Q: What does revTPSS give for orthorhombic perovskite LaInO3 (remark: doubtful: it includes the strain energy of another functional's geometry)?
A: The formation enthalpy is -2.55 eV per atom.

Task: estimate the HISS+SOC result for the Cs2SiH6(110) surface (space group Fm-3m) (slab thickness = 8.9 Å).
Answer: conduction band minimum below the vacuum level 1.63 eV

Task: estimate the GGA-PBEsol result for the neutral Ag vacancy in Ag4BiSb (space group F-43m) (24-atom supercell, elemental reference states) (remark: doubtful).
Answer: formation enthalpy 0.63 eV

Q: What does rev-vdW-DF2 give for YAlI (space group C2/m)?
A: The volume is 29.6 Å³/atom.

Q: What does PET-MAD-S 1.6 (machine-learned potential) give for the Ca2C2At(010) surface (space group C2/c) (slab thickness = 8.5 Å)?
A: The γ_surf is 0.67 J/m^2.

Q: What does SevenNet-l3i5 (machine-learned potential) give for CaAg2In (space group P63/mmc) (remark: without LO-TO splitting)?
A: The highest-frequency Γ mode without LO–TO splitting is 177 cm-1.

Q: What does DFT-LDA give for the Ag7Al3(110) surface (space group Pmm2) (slab thickness = 4.7 Å) (remark: doubtful: it includes the strain energy of another functional's geometry)?
A: The γ_surf is 1.16 J/m^2.

Task: estimate the r²SCAN result for a Co substitutional on Cu (next to 1 Cu and 11 Pd) in Pd8Cu3 (space group C2/m) (1/9 substitution).
Answer: density of states N(E) averaged over approximately EF ± 0.4 eV 1.046 states/eV per atom, spin polarisation of the electronic states near the Fermi level -20.47 %, total spin magnetic moment of the cell 7.074 μB and highest spin magnetic moment among all atomic sites 2.314 μB

Task: estimate the HSE result for the ordered Sc0.5Al0.5N(110) surface (space group P4/nmm) (slab thickness = 10.8 Å).
Answer: calculated lowest direct bandgap 1.910 eV

Task: estimate the HSE result for the (0001) surface of Ir2CoAl4 (space group R-3m) (13.3 Å film).
Answer: calculated VBM–CBM gap 0.00 eV

Task: estimate the HSE result for a two-dimensional crystal of HfSnS4.
Answer: conduction band minimum below the vacuum level 5.46 eV

Q: What does rMS-RPBEl give for a neutral La vacancy (next to 10 La and 2 Mg) in MgLa7 (space group Fm-3m) (32-atom cell, Mg-rich) (remark: doubtful: it includes the strain energy of another functional's geometry)?
A: The formation enthalpy is 1.58 eV.